Simulation summary

r2SCAN+U predicts that Na3PuI6 [C2] has an energy above hull (E_hull) of 3 meV atom⁻¹ and a density of 4.44 g/cm³.